Simulation summary

1. lithium nitridoborate (space group I4_1/amd, tetragonal): PBE0 calculated largest eigenvalue gap in the neighborhood of the Fermi level 5.215 eV, calculated HOMO-LUMO energy gap ΔEHL 5.215 eV
2. Sn3S5Se (space group P3m1), I substituting for Se, 1 in 4: PBE+D3(BJ) calculated largest eigenvalue gap in the neighborhood of the Fermi level 0.840 eV, calculated HOMO-LUMO energy gap ΔEHL 0.000 eV
3. Sc3YAl2N6 (space group C2, monoclinic): DFT-PBE calculated largest eigenvalue gap in the neighborhood of the Fermi level 0.948 eV, calculated HOMO-LUMO energy gap ΔEHL 0.948 eV
4. AlBN2 (space group Pm, monoclinic), S_N (4-fold site), 1 in 16: DFT-PBEsol calculated largest eigenvalue gap in the neighborhood of the Fermi level 1.381 eV, calculated HOMO-LUMO energy gap ΔEHL 0.000 eV
5. Ge5SiN8 (space group I-4, tetragonal), v_Ge^0 (site 2 of 2), 28-atom cell: DFT-PBEsol calculated largest eigenvalue gap in the neighborhood of the Fermi level 1.505 eV, calculated HOMO-LUMO energy gap ΔEHL 0.000 eV
6. MgCd2STe2 (space group I-4m2, tetragonal), Te_Cd^0, 30-atom cell: PBE+D3 calculated largest eigenvalue gap in the neighborhood of the Fermi level 0.225 eV, calculated HOMO-LUMO energy gap ΔEHL 0.024 eV
7. BaSr2Ti3O9 (space group P-3m1, trigonal), Ni_Ti (site 1 of 2), 11.1% Ni: HSEsol calculated largest eigenvalue gap in the neighborhood of the Fermi level 2.210 eV, calculated HOMO-LUMO energy gap ΔEHL 2.210 eV
8. HZO (space group P2_1/m, monoclinic), Hf_Zr^0, 24-atom cell: PBE0@PBE calculated largest eigenvalue gap in the neighborhood of the Fermi level 7.049 eV, calculated HOMO-LUMO energy gap ΔEHL 7.049 eV
9. Li5TaO5 (space group C2/m): DFT (r2SCAN) calculated largest eigenvalue gap in the neighborhood of the Fermi level 4.199 eV, calculated HOMO-LUMO energy gap ΔEHL 4.199 eV
10. In5AlAs6 (space group P3m1): rSCAN calculated largest eigenvalue gap in the neighborhood of the Fermi level 0.314 eV, calculated HOMO-LUMO energy gap ΔEHL 0.314 eV
11. Ge2Si5C (space group I-4, tetragonal): HSE06@PBE calculated largest eigenvalue gap in the neighborhood of the Fermi level 0.876 eV, calculated HOMO-LUMO energy gap ΔEHL 0.876 eV
12. HfZrTiSe6, neutral Zr vacancy in a sheet, 36-atom cell: DFT-PBE calculated largest eigenvalue gap in the neighborhood of the Fermi level 0.378 eV, calculated HOMO-LUMO energy gap ΔEHL 0.000 eV